DFT results

Calculations on SrCaTi2O6 in Ama2, #40 with r²SCAN+rVV10 yield a total magnetic moment per atom of 0.00 Bohr magnetons per atom.